Simulation summary

AgLiAl2Se4 (space group I-4) was studied in PBEsol, where its average electronic part of the relative permittivity equals 6.126, its n_avg (long-wavelength limit, mean over directions) equals 2.475 and its refractive index difference ne − no equals -0.016.
Nb2NaRbO6 (space group Pm, No. 6) (on the lattice of KNaNb2O6) was studied in SG4, where its average electronic part of the relative permittivity equals 5.412 and its n_avg (long-wavelength limit, mean over directions) equals 2.326.
Within PBEsol, CdZn4Te5 (space group R3m) (remark: doubtful) is found to have an average electronic part of the relative permittivity of 8.980 and a n_avg (long-wavelength limit, mean over directions) of 2.997.
CuSc3O6 (space group P-1, No. 2) (+3% biaxial strain in the (010) plane, other dimensions held) was studied in PBEsol (remark: doubtful), where its average electronic part of the relative permittivity equals 7.206 and its n_avg (long-wavelength limit, mean over directions) equals 2.684.
Within r2SCAN, InYSe2S (space group Cc, No. 9) is found to have an average electronic part of the relative permittivity of 7.707 and a n_avg (long-wavelength limit, mean over directions) of 2.776.
Within EV93, Ag4NaI5 (space group I4/mmm, No. 139) is found to have an average electronic part of the relative permittivity of 5.650, a n_avg (long-wavelength limit, mean over directions) of 2.377 and a refractive index difference ne − no of -0.022.
HfTl2Cl2Br4 (space group C2/m, No. 12) was studied in PBEsol, where its average electronic part of the relative permittivity equals 4.527 and its n_avg (long-wavelength limit, mean over directions) equals 2.128.
Within PBEsol, PtNaPS2O2 (space group Ima2, No. 46) is found to have an average electronic part of the relative permittivity of 3.756 and a n_avg (long-wavelength limit, mean over directions) of 1.938.
ZnCdMgSeS2 (space group C2, No. 5) was studied in r2SCAN, where its average electronic part of the relative permittivity equals 5.096 and its n_avg (long-wavelength limit, mean over directions) equals 2.257.
Within PBEsol, RbVCl6 (space group F-43m) (remark: doubtful) is found to have an average electronic part of the relative permittivity of 4.374 and a n_avg (long-wavelength limit, mean over directions) of 2.091.
Within PBEsol, Pt2CdZnMg2O8 (space group Imm2, No. 44) (-1% uniaxial strain along [010]) (remark: doubtful) is found to have an average electronic part of the relative permittivity of 5.354 and a n_avg (long-wavelength limit, mean over directions) of 2.314.
ZnMgSeS (space group Cc, No. 9) was studied in PBEsol, where its average electronic part of the relative permittivity equals 5.464 and its n_avg (long-wavelength limit, mean over directions) equals 2.337.
In experiments on NaCN (Fm-3m), the refractive index is 1.452 (at 589 nm, 298 K). Within PBEsol, NaCN (sodium cyanide) (space group Pnma, No. 62) is found to have an average electronic part of the relative permittivity of 1.696 and a n_avg (long-wavelength limit, mean over directions) of 1.302.
TiPbTeO6 (space group P312, No. 149) was studied in LDA, where its average electronic part of the relative permittivity equals 5.168 and its n_avg (long-wavelength limit, mean over directions) equals 2.273.
Rb2ZrBr6 (space group Fm-3m) was studied in r2SCAN+D3(BJ), where its average electronic part of the relative permittivity equals 3.379, its n_avg (long-wavelength limit, mean over directions) equals 1.838 and its refractive index difference ne − no equals 0.000.
Within PBEsol, Al5As4Sb (space group Imm2, No. 44) (remark: doubtful) is found to have an average electronic part of the relative permittivity of 10.15, a κl,avg (300 K) of 33.62 W/(m·K), a directionally averaged lattice thermal conductivity at 300 K without isotope scattering of 33.89 W/(m·K) and a n_avg (long-wavelength limit, mean over directions) of 3.186.
Within HLE16, Al4P3As (space group I-42m, No. 121) is found to have an average electronic part of the relative permittivity of 6.891 and a n_avg (long-wavelength limit, mean over directions) of 2.625.
Within r2SCAN, AuLaSrSTe2 (space group Cmcm, No. 63) (+0.8% biaxial strain in the (001) plane) (remark: doubtful) is found to have an average electronic part of the relative permittivity of 8.295 and a n_avg (long-wavelength limit, mean over directions) of 2.880.
Within PBEsol, Zn2SSe (space group I-42d, No. 122) is found to have an average electronic part of the relative permittivity of 6.741, a n_avg (long-wavelength limit, mean over directions) of 2.596 and a refractive index difference ne − no of 0.004.
Within PBEsol, CaSrLi2As2 (space group P-3m1, No. 164) (remark: doubtful) is found to have an average electronic part of the relative permittivity of 9.434 and a n_avg (long-wavelength limit, mean over directions) of 3.071.
Hg2PdRb2Cl8 (space group C2/m, No. 12) was studied in r2SCAN+D3(BJ)-ATM, where its average electronic part of the relative permittivity equals 3.302 and its n_avg (long-wavelength limit, mean over directions) equals 1.817.
Within r2SCAN, MgCaCs2I2Br4 (space group I4/mmm, No. 139) is found to have an average electronic part of the relative permittivity of 3.157, a n_avg (long-wavelength limit, mean over directions) of 1.777 and a refractive index difference ne − no of 0.031.
CdSrOSe (space group P6_3mc, No. 186) (on the lattice of BaCdOSe) was studied in PBEsol (remark: doubtful), where its average electronic part of the relative permittivity equals 5.633 and its n_avg (long-wavelength limit, mean over directions) equals 2.373.
BiBa2I (space group R-3m, No. 166) was studied in PBEsol (remark: doubtful), where its average electronic part of the relative permittivity equals 7.955, its κl,avg (300 K) equals 1.112 W/(m·K), its κL (⊥ c, 300 K) equals 1.290 W/(m·K), its κL,c(300 K) equals 0.757 W/(m·K), its directionally averaged lattice thermal conductivity at 300 K without isotope scattering equals 1.113 W/(m·K) and its n_avg (long-wavelength limit, mean over directions) equals 2.821.
Within PBEsol, GaGeIO6 (space group P312, No. 149) (remark: doubtful) is found to have an average electronic part of the relative permittivity of 6.125 and a n_avg (long-wavelength limit, mean over directions) of 2.475.
MgIn2S4 (space group I-4) was studied in r2SCAN+D3(BJ), where its average electronic part of the relative permittivity equals 4.848, its n_avg (long-wavelength limit, mean over directions) equals 2.202 and its refractive index difference ne − no equals 0.051.
MgCd4SeS4 (space group I-4) was studied in PBEsol, where its average electronic part of the relative permittivity equals 6.003 and its n_avg (long-wavelength limit, mean over directions) equals 2.450.
Within PBEsol, SnCa2Te3 (space group P-3m1, No. 164) (remark: doubtful) is found to have an average electronic part of the relative permittivity of 10.36 and a n_avg (long-wavelength limit, mean over directions) of 3.219.
Within r2SCAN+D3(BJ)-ATM, CaSr2BaS4 (space group P2/m, No. 10) is found to have an average electronic part of the relative permittivity of 4.429 and a n_avg (long-wavelength limit, mean over directions) of 2.104.
Within PBEsol, AuCa2N (space group R-3m, No. 166) (remark: doubtful) is found to have an average electronic part of the relative permittivity of 13.65 and a n_avg (long-wavelength limit, mean over directions) of 3.694.
Within r2SCAN+D3(BJ)-ATM, Sr4Sb2O (space group I4mm) (-1.2% biaxial strain in the (001) plane) is found to have an average electronic part of the relative permittivity of 7.185 and a n_avg (long-wavelength limit, mean over directions) of 2.680.
Within r2SCAN, BaCaBiBr (space group R-3m) is found to have an average electronic part of the relative permittivity of 5.548, a n_avg (long-wavelength limit, mean over directions) of 2.356 and a refractive index difference ne − no of -0.157.